DFT results

Q: What does PBEsol, harmonic give for tetragonal Mn<sub>2</sub>HoBaO<sub>6</sub> (P4/mmm, #123)?
A: The lowest Γ-point optical phonon frequency (PBEsol, negative if imaginary) is -96 cm⁻¹, the highest Γ-point phonon frequency without LO-TO splitting (PBEsol) is 682 cm⁻¹, the lowest phonon frequency at cell-doubling q-points (PBEsol, negative if imaginary) is -188 cm⁻¹, the largest imaginary phonon frequency from PBEsol (shown as negative, 0 if none) is -188 cm⁻¹ and the maximum phonon frequency (PBEsol) is 706 cm⁻¹.

Q: What does PBEsol, harmonic give for hexagonal Al<sub>3</sub>Ga<sub>2</sub>IrTh<sub>3</sub> (P-62m, #189)?
A: The lowest Γ-point optical phonon frequency (PBEsol, negative if imaginary) is 80 cm⁻¹, the highest Γ-point phonon frequency without LO-TO splitting (PBEsol) is 324 cm⁻¹, the lowest phonon frequency at cell-doubling q-points (PBEsol, negative if imaginary) is 52 cm⁻¹, the largest imaginary phonon frequency from PBEsol (shown as negative, 0 if none) is 0 cm⁻¹, the maximum phonon frequency (PBEsol) is 325 cm⁻¹ and the centroid of the PBEsol phonon density of states is 159 cm⁻¹.

Task: estimate the PBEsol, harmonic result for rhombohedral ZrSrN<sub>2</sub> (R-3m, #166).
Answer: lowest Γ-point optical phonon frequency (PBEsol, negative if imaginary) 102 cm⁻¹, highest Γ-point phonon frequency without LO-TO splitting (PBEsol) 587 cm⁻¹, lowest phonon frequency at cell-doubling q-points (PBEsol, negative if imaginary) 43 cm⁻¹, largest imaginary phonon frequency from PBEsol (shown as negative, 0 if none) 0 cm⁻¹, maximum phonon frequency (PBEsol) 614 cm⁻¹ and centroid of the PBEsol phonon density of states 292 cm⁻¹

Task: estimate the PBEsol, harmonic result for WNiIr2 (Cmcm) (element: Ni).
Answer: lowest Γ-point optical phonon frequency (PBEsol, negative if imaginary) 91 cm⁻¹, highest Γ-point phonon frequency without LO-TO splitting (PBEsol) 230 cm⁻¹, lowest phonon frequency at cell-doubling q-points (PBEsol, negative if imaginary) 68 cm⁻¹, largest imaginary phonon frequency from PBEsol (shown as negative, 0 if none) 0 cm⁻¹, maximum phonon frequency (PBEsol) 250 cm⁻¹ and centroid of the PBEsol phonon density of states 160 cm⁻¹

Q: What does PBEsol, harmonic give for rhombohedral LuNaO<sub>2</sub> (R-3m, #166) (element: Na)?
A: The lowest Γ-point optical phonon frequency (PBEsol, negative if imaginary) is 132 cm⁻¹, the highest Γ-point phonon frequency without LO-TO splitting (PBEsol) is 496 cm⁻¹, the lowest phonon frequency at cell-doubling q-points (PBEsol, negative if imaginary) is 46 cm⁻¹, the largest imaginary phonon frequency from PBEsol (shown as negative, 0 if none) is 0 cm⁻¹, the maximum phonon frequency (PBEsol) is 540 cm⁻¹ and the centroid of the PBEsol phonon density of states is 276 cm⁻¹.

Q: What does PBEsol, harmonic give for hexagonal BiY (P6<sub>3</sub>/mmc, #194) (element: Y)?
A: The lowest Γ-point optical phonon frequency (PBEsol, negative if imaginary) is 51 cm⁻¹, the highest Γ-point phonon frequency without LO-TO splitting (PBEsol) is 180 cm⁻¹, the lowest phonon frequency at cell-doubling q-points (PBEsol, negative if imaginary) is 28 cm⁻¹, the largest imaginary phonon frequency from PBEsol (shown as negative, 0 if none) is 0 cm⁻¹, the maximum phonon frequency (PBEsol) is 180 cm⁻¹ and the centroid of the PBEsol phonon density of states is 104 cm⁻¹.

Q: What does PBEsol, harmonic give for cubic Ir<sub>2</sub>LiSb (Fm-3m, #225) (element: Sb)?
A: The lowest Γ-point optical phonon frequency (PBEsol, negative if imaginary) is 134 cm⁻¹, the highest Γ-point phonon frequency without LO-TO splitting (PBEsol) is 415 cm⁻¹, the lowest phonon frequency at cell-doubling q-points (PBEsol, negative if imaginary) is 74 cm⁻¹ and the maximum phonon frequency (PBEsol) is 428 cm⁻¹.

Q: What does PBEsol, harmonic give for TbFe₂C₂ (#139)?
A: The lowest Γ-point optical phonon frequency (PBEsol, negative if imaginary) is 113 cm⁻¹, the highest Γ-point phonon frequency without LO-TO splitting (PBEsol) is 603 cm⁻¹, the lowest phonon frequency at cell-doubling q-points (PBEsol, negative if imaginary) is 73 cm⁻¹, the largest imaginary phonon frequency from PBEsol (shown as negative, 0 if none) is 0 cm⁻¹, the maximum phonon frequency (PBEsol) is 660 cm⁻¹ and the centroid of the PBEsol phonon density of states is 352 cm⁻¹.

Task: estimate the PBEsol, harmonic result for Rh2CdIn (Fm-3m).
Answer: lowest Γ-point optical phonon frequency (PBEsol, negative if imaginary) 155 cm⁻¹, highest Γ-point phonon frequency without LO-TO splitting (PBEsol) 194 cm⁻¹, lowest phonon frequency at cell-doubling q-points (PBEsol, negative if imaginary) 76 cm⁻¹, largest imaginary phonon frequency from PBEsol (shown as negative, 0 if none) 0 cm⁻¹, maximum phonon frequency (PBEsol) 220 cm⁻¹ and centroid of the PBEsol phonon density of states 146 cm⁻¹

Q: What does PBEsol, harmonic give for tetragonal Tl<sub>2</sub>Hg<sub>2</sub>Ba (I4/mmm, #139) (element: Ba)?
A: The lowest Γ-point optical phonon frequency (PBEsol, negative if imaginary) is 24 cm⁻¹, the highest Γ-point phonon frequency without LO-TO splitting (PBEsol) is 115 cm⁻¹, the lowest phonon frequency at cell-doubling q-points (PBEsol, negative if imaginary) is 16 cm⁻¹, the largest imaginary phonon frequency from PBEsol (shown as negative, 0 if none) is 0 cm⁻¹, the maximum phonon frequency (PBEsol) is 124 cm⁻¹ and the centroid of the PBEsol phonon density of states is 60 cm⁻¹.

Q: What does PBEsol, harmonic give for cubic InRhLi<sub>2</sub> (F-43m, #216)?
A: The lowest Γ-point optical phonon frequency (PBEsol, negative if imaginary) is 165 cm⁻¹, the highest Γ-point phonon frequency without LO-TO splitting (PBEsol) is 393 cm⁻¹, the lowest phonon frequency at cell-doubling q-points (PBEsol, negative if imaginary) is 55 cm⁻¹, the largest imaginary phonon frequency from PBEsol (shown as negative, 0 if none) is 0 cm⁻¹, the maximum phonon frequency (PBEsol) is 401 cm⁻¹ and the centroid of the PBEsol phonon density of states is 229 cm⁻¹.

Q: What does PBEsol, harmonic give for tetragonal Ti<sub>2</sub>Na<sub>2</sub>As<sub>2</sub>H (I4/mmm, #139) (element: H)?
A: The lowest Γ-point optical phonon frequency (PBEsol, negative if imaginary) is 124 cm⁻¹, the highest Γ-point phonon frequency without LO-TO splitting (PBEsol) is 1174 cm⁻¹, the lowest phonon frequency at cell-doubling q-points (PBEsol, negative if imaginary) is 39 cm⁻¹, the largest imaginary phonon frequency from PBEsol (shown as negative, 0 if none) is 0 cm⁻¹, the maximum phonon frequency (PBEsol) is 1247 cm⁻¹ and the centroid of the PBEsol phonon density of states is 295 cm⁻¹.

Q: What does PBEsol, harmonic give for YSnGe (Cmcm) (element: Sn)?
A: The lowest Γ-point optical phonon frequency (PBEsol, negative if imaginary) is 66 cm⁻¹, the highest Γ-point phonon frequency without LO-TO splitting (PBEsol) is 205 cm⁻¹, the lowest phonon frequency at cell-doubling q-points (PBEsol, negative if imaginary) is 46 cm⁻¹, the largest imaginary phonon frequency from PBEsol (shown as negative, 0 if none) is 0 cm⁻¹, the maximum phonon frequency (PBEsol) is 207 cm⁻¹ and the centroid of the PBEsol phonon density of states is 131 cm⁻¹.

Q: What does PBEsol, harmonic give for BaSmNi₂O₅ (#123)?
A: The lowest Γ-point optical phonon frequency (PBEsol, negative if imaginary) is 85 cm⁻¹, the highest Γ-point phonon frequency without LO-TO splitting (PBEsol) is 489 cm⁻¹, the lowest phonon frequency at cell-doubling q-points (PBEsol, negative if imaginary) is 56 cm⁻¹, the largest imaginary phonon frequency from PBEsol (shown as negative, 0 if none) is 0 cm⁻¹, the maximum phonon frequency (PBEsol) is 522 cm⁻¹ and the centroid of the PBEsol phonon density of states is 285 cm⁻¹.

Q: What does PBEsol, harmonic give for hexagonal SnIrTh (P-62m, #189) (element: Sn)?
A: The lowest Γ-point optical phonon frequency (PBEsol, negative if imaginary) is 76 cm⁻¹, the highest Γ-point phonon frequency without LO-TO splitting (PBEsol) is 185 cm⁻¹, the lowest phonon frequency at cell-doubling q-points (PBEsol, negative if imaginary) is 52 cm⁻¹, the largest imaginary phonon frequency from PBEsol (shown as negative, 0 if none) is 0 cm⁻¹, the maximum phonon frequency (PBEsol) is 193 cm⁻¹ and the centroid of the PBEsol phonon density of states is 112 cm⁻¹.

Q: What does PBEsol, harmonic give for trigonal Al<sub>3</sub>Pt<sub>2</sub> (P-3m1, #164)?
A: The lowest Γ-point optical phonon frequency (PBEsol, negative if imaginary) is 111 cm⁻¹, the highest Γ-point phonon frequency without LO-TO splitting (PBEsol) is 356 cm⁻¹, the lowest phonon frequency at cell-doubling q-points (PBEsol, negative if imaginary) is 64 cm⁻¹, the largest imaginary phonon frequency from PBEsol (shown as negative, 0 if none) is 0 cm⁻¹, the maximum phonon frequency (PBEsol) is 400 cm⁻¹ and the centroid of the PBEsol phonon density of states is 210 cm⁻¹.